A (331)-oriented surface of As1 Co2 Mn1 (space group Fm$\bar{3}$m, no. 225) was studied in DFT-r2SCAN, where its work function equals 4.46 eV.
Within DFT-r2SCAN, a (001)-oriented surface of B1 W1 (space group Pnma, no. 62) is found to have a work function of 4.50 eV.
Within DFT-r2SCAN, a (112)-oriented surface of Ga2 Sc1 (space group Imma, no. 74) is found to have a work function of 4.07 eV.
A (001)-oriented surface of As4 Ge2 Hf3 (space group Pnma, no. 62) was studied in r2SCAN+rVV10, where its work function equals 4.55 eV.
Within DFT-r2SCAN, a (311)-oriented surface of B2 Co5 Mg2 Si1 (space group P4/mbm, no. 127) (no spin) is found to have a work function of 4.39 eV.
In the lab, TiSi2 (Fddd) shows a work function of 4 eV (approximate mid-value of reported values). Within DFT-r2SCAN, the (001) surface of C54 TiSi2 (space group Fddd) is found to have a work function of 3.60 eV.
Within DFT-r2SCAN, a (11$\bar{2}$1)-oriented surface of Bi2 Cu1 Ni1 (space group P$\bar{3}$m1, no. 164) (no spin) is found to have a work function of 4.33 eV.
Within DFT-r2SCAN, the (10-11) surface of TiWC2 (space group P63/mmc) is found to have a work function of 4.18 eV.
Within DFT-r2SCAN, a (10$\bar{1}$2)-oriented surface of Mg3 Sc2 Sn3 (space group P6$_{3}$/mcm, no. 193) is found to have a work function of 4.02 eV.
A (100)-oriented surface of Tl2 Zr1 (space group P4/mmm, no. 123) was studied in DFT-r2SCAN, where its work function equals 4.02 eV.
A (001)-oriented surface of Hf1 Ni1 (space group Pnma, no. 62) (no spin) was studied in DFT-r2SCAN, where its work function equals 3.99 eV.
A (101)-oriented surface of Al1 Ni1 Pt2 (space group P4/mmm, no. 123) was studied in r2SCAN+rVV10, where its work function equals 4.73 eV.
Within r2SCAN+D4, a (01$\bar{1}$5)-oriented surface of Sb1 Te2 (space group R$\bar{3}$m, no. 166) is found to have a work function of 4.64 eV.
Within DFT-r2SCAN, a (210)-oriented surface of Nb5 Os2 W1 (space group P$\bar{4}$m2, no. 115) is found to have a work function of 4.16 eV.
Within r2SCAN+rVV10, a (110)-oriented surface of Sn3 Te1 (space group P4/mmm, no. 123) is found to have a work function of 4.10 eV.
Within DFT-r2SCAN, a (010)-oriented surface of Ga2 Pt3 Si4 (space group Imm2, no. 44) is found to have a work function of 4.90 eV.
Within DFT-r2SCAN, a (10$\bar{1}$1)-oriented surface of Hf2 In1 N1 (space group P6$_{3}$/mmc, no. 194) is found to have a work function of 3.87 eV.
Within DFT-r2SCAN, a (001)-oriented surface of B1 Ni1 (space group I4$_{1}$/amd, no. 141) (no spin) is found to have a work function of 5.15 eV.
Within DFT-PBEsol, a (112)-oriented surface of Lu4 O21 Sc11 (space group P$\bar{1}$, no. 2) is found to have a work function of 2.77 eV.
A (10$\bar{1}$1)-oriented surface of C2 Mo1 Zr1 (space group P6$_{3}$/mmc, no. 194) was studied in DFT-r2SCAN, where its work function equals 3.65 eV.
Within DFT-r2SCAN, a (0001)-oriented surface of C3 O2 W4 (space group R$\bar{3}$m, no. 166) is found to have a work function of 7.22 eV.
Within DFT-PBEsol, a (201)-oriented surface of Ba1 Pt1 Si1 (space group P2$_{1}$3, no. 198) is found to have a work function of 3.23 eV.
A (130)-oriented surface of Ge1 In3 O6 (space group Cmc2$_{1}$, no. 36) was studied in DFT-r2SCAN, where its work function equals 5.51 eV.
A (10$\bar{1}$1)-oriented surface of K1 La2 Te3 (space group P$\bar{3}$m1, no. 164) was studied in r2SCAN+rVV10, where its work function equals 2.82 eV.